| Crystal | System | Theory | Remark | Result |
|---|---|---|---|---|
| amorphous InGaZnO4 | Zn atom (bonded to 5 O; 3.81 Å from the defect) at interstitial H (charge +1; as a hydroxyl; nearest metals Zn at 2.3 Å, Zn at 2.5 Å, In at 2.5 Å, In at 2.6 Å and In at 2.8 Å) | DFT (r2SCAN) | not checked against measurements; a learned potential made the glass; without the cell's charged background, about 0.2 eV higher per unit of positive charge; with the core hole its sign may differ | initial-state Zn 1s binding-energy shift (relative to its element's mean in the defect-free film) -0.06 eV; initial-state Zn 1s binding-energy shift (relative to the same atom without the defect) 0.01 eV |
| α-quartz silicon dioxide | O interstitial, charge +1, spin 1/2, about C1 symmetry, nucleus: Si with 4 O at 1.60 to 1.64 Å, 3.92 Å from the atom with the most spin | hybrid DFT (HSE06) | the isotropic part lacks core polarization | principal ²⁹Si hyperfine value (smallest in size) -0.01 MHz; principal ²⁹Si hyperfine value (middle in size) 0.81 MHz; principal ²⁹Si hyperfine value (largest in size) 0.85 MHz |